Simulation summary

amorphous InGaZnO₄ quenched at 3 K/ps, In atom (bonded to 5 O at 2.07 to 2.21 Å), pristine, quenched model 7 / HSE06 on r2SCAN geometries (remark: such values missed their lab check, which had only other elements; a learned potential made the glass) / quadrupole coupling C_Q of ¹¹⁵In 158 MHz
amorphous SiO₂ with 4.1 OH/nm², triethylaluminium adsorbed on a full inhibitor layer of (dimethylamino)trimethylsilane (bound by SiMe3(NMe2) + H* → SiC3H9* + C2H7N; 2.8 per nm²), slab cell with a surface area of 1.45 nm² / transition-state theory on optB88-vdW//r2SCAN+rVV10 (remark: not checked against measurements; one patch of a glass that a learned potential made; the slab has a lower form; with estimated vibrations) / Arrhenius activation energy of molecular desorption (250 °C) 0.76 eV / log10 of the rate constant of molecular desorption in s⁻¹ (150 °C) 8.4 / log10 of the rate constant of molecular desorption in s⁻¹ (250 °C) 10.2 / log10 of the rate constant of molecular desorption in s⁻¹ (350 °C) 11.4